| crystal | space group | case | theory | remark | result |
|---|---|---|---|---|---|
| AgTlGeBr6 | P312, #149 | - | DFT-r2SCAN | without LO-TO splitting | highest zone-center phonon 199 cm-1 |
| ScAg2Si2 | I4/mmm, #139 | - | HISS | - | volume 17.4 Å³/atom |
| Si5Ge3 | P1, #1 | - | MACE-MPA-0 (machine-learned potential) | - | formation energy 0.15 eV/atom |
| CdGaSbSe | R3m, #160 | - | SevenNet-l3i5 (machine-learned potential) | - | volume 29.9 Å³/atom |
| HfZr2S2Se4 | P3m1, #156 | +1.5% biaxial strain in the (0001) plane, other dimensions held | PBE0 | - | theoretical band gap 1.84 eV |
| FeSi-type MnSi | - | +2.25% biaxial strain in the (001) plane | DFT-PBEsol | - | lowest optical phonon at the zone centre (negative if imaginary) 201.1 cm⁻¹ |
| SrCaAuP | F-43m, #216 | - | HISS+SOC | - | theoretical smallest direct gap 0.778 eV |
| chalcopyrite CdSnAs2 | I-42d | -1.5% biaxial strain in the (100) plane, other dimensions held | PET-OMat-S (machine-learned potential) | without LO-TO splitting | highest zone-center phonon 220 cm-1 |
| RhPd2Sn | P4/mmm | on the lattice of RhNi2Sn | DFT-PBEsol | without LO-TO splitting | highest zone-center phonon 303 cm-1 |
| HfRhIrSn | F-43m, #216 | - | DFT-r2SCAN | - | volume 17.0 Å³/atom |
| YSc2InN | P4/mmm | - | MS-B86bl | - | volume 19.6 Å³/atom |
| CaGaAlS4 | P4/nbm, #125 | on the lattice of SrGaAlS4 | DFT-PBEsol | without LO-TO splitting | highest zone-center phonon 480 cm-1 |
| YScAuAg | P4mm, #99 | - | HISS+SOC | - | theoretical band gap 0.00 eV |
| PbGe2Te3 | Cm, #8 | +2% biaxial strain in the (001) plane | DFT-r2SCAN | - | volume 31.9 Å³/atom |
| CsIrTe2 | P-3m1, #164 | - | DFT-HSE06 | - | elastic constant C33 72.89 GPa; elastic constant C44 23.96 GPa; Poisson's ratio (Hill average) 0.252; longitudinal speed of sound in a polycrystal 3.401 km/s; transverse speed of sound in a polycrystal 1.959 km/s; elastic Debye temperature 206.4 K |
| Mg2AuGaSe4 | I-42m, #121 | at 8 GPa | DFT-r2SCAN | - | volume 22.7 Å³/atom |